Simulation summary

When the aqueous conversion of [TeF3(OH)] (seesaw, singlet) to [TeF3(OH)(H2O)] (square pyramidal, singlet) (balanced with H2O(l)) is calculated with LC-ωPBE-D3(BJ)/SMD//B3LYP-D4 with no outer waters (remark: not checked against measurements), the standard Gibbs energy change at 25 °C is 6.9 kJ/mol.
We ran ωB97M-V/SMD//B3LYP-D4 with no outer waters on the aqueous conversion of [Fe(C6H19N4)(OH)(H2O)2]³⁺ (distorted octahedral, sextet, ligand bound by 3 amine N, protonated at amine N) to [Fe(C6H19N4)(OH)(H2O)2]³⁺ (octahedral, doublet, ligand bound by 3 amine N, protonated at amine N) (ligand, in any protonation state: triethylenetetramine) (remark: not checked against measurements) and found that its standard Gibbs energy change at 25 °C is 32.4 kJ/mol.
When the aqueous conversion of [Pb(SO4)(OH)(H2O)]⁻ (distorted trigonal pyramidal, singlet, ligand bound by 1 sulfuryl O) to [Pb(SO4)(OH)]⁻ (trigonal pyramidal, singlet, ligand bound by 2 sulfuryl O) (balanced by liquid water; ligand, in any protonation state: sulfate) is calculated with ωB97M-V/SMD//B3LYP-D4 with no outer waters (remark: not checked against measurements), the standard Gibbs energy change at 25 °C is -5.4 kJ/mol.
When the aqueous conversion of [Sc(C2HO4)(H2O)5]²⁺ (distorted pentagonal bipyramidal, singlet, ligand bound by 2 carboxyl O, protonated at carboxyl O) to [Sc(C2HO4)(H2O)7]²⁺ (dodecahedral, singlet, ligand bound by 1 carboxyl O, protonated at carboxyl O) (balanced by liquid water; ligand, in any protonation state: oxalate) is calculated with PBE0-D3(BJ)/SMD//B3LYP-D4 with no outer waters (remark: not checked against measurements), the standard Gibbs energy change at 25 °C is 40.3 kJ/mol.
When the aqueous conversion of [MoO(C3H2O4)(OH)(H2O)2] (distorted octahedral, doublet, ligand bound by 2 carboxyl O) to [MoO(C3H3O4)(OH)2(H2O)2] (octahedral, doublet, ligand bound by 1 carboxyl O, protonated at carboxyl O) (balanced by liquid water; ligand, in any protonation state: malonate) is calculated with ωB97M-V/SMD//B3LYP-D4 with no outer waters (remark: not checked against measurements), the standard Gibbs energy change at 25 °C is 12.2 kJ/mol.
We ran PBE0-D3(BJ)/SMD//B3LYP-D4 with no outer waters on the aqueous conversion of [Hf(C9H6NO)(OH)5]²⁻ (pentagonal bipyramidal, singlet, ligand bound by 1 phenolic O and 1 ring N) to [Hf(C9H6NO)(OH)5]²⁻ (octahedral, singlet, ligand bound by 1 phenolic O) (ligand, in any protonation state: 8-hydroxyquinolinate) (remark: not checked against measurements) and found that its standard Gibbs energy change at 25 °C is -5.6 kJ/mol.
When the aqueous conversion of [Fe(C2H4NO2)3] (octahedral, sextet, ligand bound by 3 amine N and 3 carboxyl O) to [Fe(C2H4NO2)3] (octahedral, doublet, ligand bound by 3 amine N and 3 carboxyl O) (ligand, in any protonation state: glycinate) is calculated with ωB97M-V/SMD//B3LYP-D4 with 12 explicit outer waters and a learned potential's vibrations (remark: not checked against measurements; unsure by about 10 kJ/mol), the standard Gibbs energy change at 25 °C is 5.0 kJ/mol.
We ran ωB97M-V/SMD//B3LYP-D4 with no outer waters on the aqueous conversion of [TiO(C4H6O5)(H2O)4]²⁺ (distorted octahedral, singlet, ligand bound by 1 carboxyl O, protonated at alcohol O and carboxyl O ×2) to [Ti(C4H4O5)(H2O)4]²⁺ (octahedral, singlet, ligand bound by 1 alcohol O and 1 carboxyl O, protonated at carboxyl O) (balanced by liquid water; ligand, in any protonation state: L-malate) (remark: not checked against measurements) and found that its standard Gibbs energy change at 25 °C is -6.1 kJ/mol.
When the aqueous conversion of [Mg(C4H3O6)(H2O)4]⁻ (octahedral, singlet, ligand bound by 1 alcohol O and 1 alcohol OH, protonated at coordinated alcohol O) to [Mg(C4H4O6)(OH)(H2O)2]⁻ (octahedral, singlet, ligand bound by 1 alcohol OH and 2 carboxyl O, protonated at alcohol O and coordinated alcohol O) (balanced by liquid water; ligand, in any protonation state: L-tartrate) is calculated with r²SCAN-D4/SMD//B3LYP-D4 with no outer waters (remark: not checked against measurements), the standard Gibbs energy change at 25 °C is -3.4 kJ/mol.
When the aqueous conversion of [Hg(C2H3N3)2(H2O)3]²⁺ (distorted square pyramidal, singlet, ligand bound by 2 ring N, protonated at ring N ×2) to [Hg(C2H3N3)2(H2O)]²⁺ (T-shaped, singlet, ligand bound by 2 ring N, protonated at ring N ×2) (balanced by liquid water; ligand, in any protonation state: 1,2,4-triazole) is calculated with LC-ωPBE-D3(BJ)/SMD//B3LYP-D4 with no outer waters (remark: not checked against measurements; a structure keeps a stray imaginary mode), the standard Gibbs energy change at 25 °C is -14.7 kJ/mol.
When the aqueous conversion of [Ce(C3H2O4)3(H2O)2]³⁻ (distorted square antiprismatic, doublet, ligand bound by 6 carboxyl O) to [Ce(C3H2O4)3]³⁻ (octahedral, doublet, ligand bound by 6 carboxyl O) (balanced by liquid water; ligand, in any protonation state: malonate) is calculated with r²SCAN-D4/SMD//B3LYP-D4 with no outer waters (remark: not checked against measurements; Ce's f orbital was held fixed, which can move it by several kJ/mol), the standard Gibbs energy change at 25 °C is 2.0 kJ/mol.
We ran PBE0-D3(BJ)/SMD//B3LYP-D4 with no outer waters on the aqueous conversion of [Ta(C2H2O3)(OH)4]⁻ (distorted octahedral, singlet, ligand bound by 1 alcohol O and 1 carboxyl O) to [TaO(C2H2O3)(OH)2]⁻ (square pyramidal, singlet, ligand bound by 1 alcohol O and 1 carboxyl O) (balanced by liquid water; ligand, in any protonation state: glycolate) (remark: not checked against measurements) and found that its standard Gibbs energy change at 25 °C is 3.3 kJ/mol.